Computed values

ordered Ga0.2Al0.8P [R3m, No. 160]; DFT-r2SCAN; lowest optical phonon frequency at Γ (imaginary shown as negative): 68.26 cm⁻¹; average lattice thermal conductivity at 300 K: 52.72 W m-1 K-1; lattice thermal conductivity perpendicular to the c axis at 300 K: 63.66 W m-1 K-1; average lattice thermal conductivity of the isotopically pure crystal at 300 K: 53.43 W m-1 K-1
Ta2Ru2PtCo3 [C2/m, No. 12]; PET-OMat-S (machine-learned potential); lowest optical phonon frequency at Γ (imaginary shown as negative): 67.28 cm⁻¹
HfMo3SSe5Te2 [Pm]; r²SCAN+rVV10; density of states N(E) averaged over approximately EF ± 0.4 eV: 0.303 states/eV per atom; mixing energy relative to Mo4SSe5Te2 and Hf4SSe5Te2 in the Pm structure: 51.18 meV atom⁻¹
Ca2MgPd2 [Immm], +0.8% biaxial strain in the (001) plane; PET-OMAD-S (machine-learned potential); cell volume per atom: 22.2 Å³/atom